Simulation summary

Calculations on an In dopant on a Zn site (In_Zn) in Cu2 Zn1 Zr2 [P4/mbm] (site fraction 1/6) with r2SCAN meta-GGA yield a ΔE_sub of -0.69 eV.
Calculations on a Cl dopant on a Te site (Cl_Te) in a sheet of P1 Sc2 Te2 (7.14% Cl doping) with DFT (PBEsol) yield an E_vac − E_F of 5.30 eV.
Calculations on Ag3 Na1 Se4 Zr1 [P-43m] with DFT (PBEsol) yield a formation energy per atom of -0.68 eV/atom.
Calculations on a neutral vacant As site (Va_As) (site 4 of 4) in Al1 As4 B1 Ga2 [Cm] (supercell of 48 atoms) with r2SCAN meta-GGA yield a maximum atomic displacement in the host lattice of 0.512 angstrom.
With r2SCAN+D3(BJ), we obtain for Ta substituting for Sn (next to 6 Se) in HfSnS2Se2 [P3m1] (1 in 8) (remark: doubtful: the moment doesn't fit the electron count, so bands are partly filled on this k-mesh) a total magnetic moment per cell of 0.556 μ_B and a maximum spin magnetic moment on a single atom of 0.213 μ_B.
With DFT (PBEsol), we obtain for a (110)-oriented slab of Ce4 N2 Se3 (~8 Å thick) an E_vac − E_F of 3.10 eV.
Calculations on a neutral vanadium-on-Ta antisite in Ta2 V1 W3 [P4/mmm] (supercell of 24 atoms) with r2SCAN meta-GGA yield an average DOS within approximately ±0.4 eV of the Fermi level of 0.800 states/eV per atom.
Calculations on a neutral Ru vacancy in RuPtNi2Al4 [P4mm] (32-atom cell, from the pure elements) with vdW-DF-cx (remark: doubtful: it includes the strain energy of another functional's geometry) yield a formation energy E_f of 1.85 eV.
Calculations on a Ba dopant on a Sr site (Ba_Sr) (12-fold site) in Ge2 Pt4 Sr3 [C2/m] (site fraction 1/9) with WC yield an average DOS within approximately ±0.4 eV of the Fermi level of 0.434 states/eV per atom.
With BLYP, we obtain for the (100) surface of As2 La1 Ni1 [P4/nmm] (film 4.0 angstroms in thickness) an average DOS within approximately ±0.2 eV of the Fermi level of 0.535 states/eV per atom.
Calculations on a neutral vacant Au site (Va_Au) in Au1 Bi1 La1 [P6_3/mmc] (36-atom simulation cell, with respect to the elemental phases) with r2SCAN+rVV10 (remark: doubtful: it includes the strain energy of another functional's geometry) yield a formation energy E_f of 0.90 eV.
Calculations on a (10-10)-oriented slab of Al1 Ba1 Cu2 (~7 Å thick, indexed on the ordered crystal's axes, outermost Cu replaced by Co) with HSE12s yield a computed band gap of 0.00 eV.
Calculations on Ga4 Pd1 Sr2 Zn3 [C222] with DFT (PBEsol) yield an a-axis lattice constant of 6.169 angstrom, a unit-cell parameter b of 6.192 angstrom and a lattice constant c of 10.34 angstrom.
Calculations on a N dopant on an O site (N_O) (site 2 of 2) in a sheet of Cl2 Co2 O3 Te1 (site fraction 1/12) with r2SCAN meta-GGA yield an ionization potential of 6.54 eV.
Calculations on a neutral vacant Te site (Va_Te) in K3 Nb1 Se1 Te3 [R3m] (supercell of 32 atoms) with DD-r2SCANH (remark: doubtful) yield a computed widest band gap in the vicinity of the Fermi level of 1.341 eV and a computed HOMO-LUMO energy gap ΔE_HL of 1.341 eV.
With rVV10, we obtain for a Cl dopant on a S site (Cl_S) (site 2 of 6) in As3 S6 Sc1 [P2_1/m] (site fraction 1/24) a ΔE_sub of 0.01 eV.
Calculations on the (010) surface of Ge1 Sc3 Te2 [Fddd] (film 8.5 angstroms in thickness) with HSE06 hybrid DFT yield an average DOS within approximately ±0.2 eV of the Fermi level of 0.315 states/eV per atom.
Calculations on a F dopant on an O site (F_O) in tetragonal SrCuO2 (site fraction 1/16) with SCAN+rVV10 (remark: doubtful: it includes the strain energy of another functional's geometry) yield a ΔE_sub of -1.59 eV.
With r2SCAN+SOC, we obtain for Si substituting for Ge in Ge3P4 [P-43m] (1 in 24) a computed widest band gap in the vicinity of the Fermi level of 0.358 eV and a computed HOMO-LUMO energy gap ΔE_HL of 0.358 eV.
With DFT-LDA, we obtain for the (0001) surface of Al1 Fe2 [P-3m1] (film 5.1 angstroms in thickness) (remark: doubtful) a surface energy per unit area of 2.28 J/m2.
Calculations on Pd substituting for Cu in IrCu2 [P-3m1] (1 in 18) with r2SCAN meta-GGA yield an a-axis lattice constant of 2.645 angstrom, a lattice constant c of 6.350 angstrom, a mean dopant-site bond length (CN = 12) of 2.647 angstrom and a change in cell volume per atom of 0.957 %.
With r2SCAN+rVV10, we obtain for the (110) surface of B2 ScIr [Pm-3m] (9.0 Å film) a surface energy per unit area of 2.27 J/m2.
With GAM, we obtain for a neutral vacant Y site (Va_Y) in Se1 Te1 Tl1 Y1 [R3m] (28-atom simulation cell, with respect to the elemental phases) (remark: doubtful: it includes the strain energy of another functional's geometry) a formation energy E_f of 4.66 eV.
With HSE06 hybrid DFT, we obtain for the (11-20) surface of RbNbCl6 [R-3m] (19.2 Å film) a computed direct band gap of 3.302 eV.